Simulation summary

We ran DFT-PBEsol on Mg4Se3Te (space group P3m1) (+0.8% uniaxial strain along [1-100]) and found that its wavenumber of the lowest-lying optical phonon at the Brillouin zone centre (negative if imaginary) is 33.14 cm^-1, its mean electronic dielectric constant ε_∞ is 5.015 and its n_avg (long-wavelength limit, mean over directions) is 2.240. When LiBiO3 (space group R-3c) is calculated with DFT-PBEsol, the wavenumber of the lowest-lying optical phonon at the Brillouin zone centre (negative if imaginary) is -171.1 cm^-1. We ran PET-MAD-S 1.6 (machine-learned potential) on MgAg2 (space group Immm, No. 71) (-1.5% uniaxial strain along [001]) and found that its wavenumber of the lowest-lying optical phonon at the Brillouin zone centre (negative if imaginary) is 104.7 cm^-1. When PbSn (space group I-4m2, No. 119) is calculated with optB88-vdW, the wavenumber of the lowest-lying optical phonon at the Brillouin zone centre (negative if imaginary) is 28.03 cm^-1. When a sheet of BiTeI (-1% biaxial strain in its plane) is calculated with BLYP, the wavenumber of the lowest-lying optical phonon at the Brillouin zone centre (negative if imaginary) is 57.01 cm^-1. We ran PBE+D3(BJ) on BaLiTeF (space group P4/nmm, No. 129) and found that its wavenumber of the lowest-lying optical phonon at the Brillouin zone centre (negative if imaginary) is 74.74 cm^-1. We ran SevenNet-l3i5 (machine-learned potential) on LaZrNO2 (space group Pmma, No. 51) and found that its wavenumber of the lowest-lying optical phonon at the Brillouin zone centre (negative if imaginary) is -226.6 cm^-1. We ran DFT-PBEsol on Mg2OsH6 (space group Fm-3m, No. 225) (-1% biaxial strain in the (111) plane) and found that its wavenumber of the lowest-lying optical phonon at the Brillouin zone centre (negative if imaginary) is 178.2 cm^-1. We ran DFT-PBEsol on NbP (space group I41md, No. 109) (-3% biaxial strain in the (001) plane) and found that its wavenumber of the lowest-lying optical phonon at the Brillouin zone centre (negative if imaginary) is 186.7 cm^-1. We ran SevenNet-l3i5 (machine-learned potential) on WNbCrN3 (space group R32) and found that its wavenumber of the lowest-lying optical phonon at the Brillouin zone centre (negative if imaginary) is -118.8 cm^-1. When Cd5S3SeTe (space group Imm2) is calculated with MACE-MPA-0 (machine-learned potential), the wavenumber of the lowest-lying optical phonon at the Brillouin zone centre (negative if imaginary) is 30.50 cm^-1. We ran PET-OMat-S (machine-learned potential) on Au4N3Cl3 (space group C2, No. 5) and found that its wavenumber of the lowest-lying optical phonon at the Brillouin zone centre (negative if imaginary) is 61.33 cm^-1. When anti-Ruddlesden-Popper Ca4P2O is calculated with DFT (LDA), the wavenumber of the lowest-lying optical phonon at the Brillouin zone centre (negative if imaginary) is 107.1 cm^-1. We ran MACE-MPA-0 (machine-learned potential) on BiSbSe3 (space group Immm, No. 71) and found that its wavenumber of the lowest-lying optical phonon at the Brillouin zone centre (negative if imaginary) is -83.54 cm^-1. When a sheet of MoTe2 (+4.8% uniaxial strain along a shortest lattice vector, other dimensions held) is calculated with DFT-PBE, the wavenumber of the lowest-lying optical phonon at the Brillouin zone centre (negative if imaginary) is 108.9 cm^-1. When PbMgSeTe (space group R3m, No. 160) is calculated with MACE-MPA-0 (machine-learned potential), the wavenumber of the lowest-lying optical phonon at the Brillouin zone centre (negative if imaginary) is 52.16 cm^-1. We ran PET-OMat-S (machine-learned potential) on HgGaTe2 (space group R-3m, No. 166) and found that its wavenumber of the lowest-lying optical phonon at the Brillouin zone centre (negative if imaginary) is 32.23 cm^-1. We ran DFT-PBEsol on PbCaTi2O6 (space group I-42m) and found that its wavenumber of the lowest-lying optical phonon at the Brillouin zone centre (negative if imaginary) is -104.0 cm^-1. We ran DFT-PBE on BaPbTi2O6 (space group I4mm, No. 107) (+2% biaxial strain in the (110) plane, other dimensions held) and found that its wavenumber of the lowest-lying optical phonon at the Brillouin zone centre (negative if imaginary) is 79.17 cm^-1, its mean electronic dielectric constant ε_∞ is 5.538 and its n_avg (long-wavelength limit, mean over directions) is 2.353. We ran DFT-r2SCAN on GeSi3O8 (space group Immm) (+3% biaxial strain in the (010) plane, other dimensions held) and found that its wavenumber of the lowest-lying optical phonon at the Brillouin zone centre (negative if imaginary) is 183.7 cm^-1. We ran PET-OMat-S (machine-learned potential) on delafossite AgTaN2 and found that its wavenumber of the lowest-lying optical phonon at the Brillouin zone centre (negative if imaginary) is -65.41 cm^-1. We ran PET-OMat-S (machine-learned potential) on Te2SeO9 (space group P-3m1) and found that its wavenumber of the lowest-lying optical phonon at the Brillouin zone centre (negative if imaginary) is -204.8 cm^-1. When PbLa2ZrO6 (space group R32, No. 155) is calculated with MACE-MPA-0 (machine-learned potential), the wavenumber of the lowest-lying optical phonon at the Brillouin zone centre (negative if imaginary) is -248.5 cm^-1. When CaH2 (space group Fm-3m, No. 225) (at 3 GPa) is calculated with vdW-DF-C09, the wavenumber of the lowest-lying optical phonon at the Brillouin zone centre (negative if imaginary) is 756.6 cm^-1.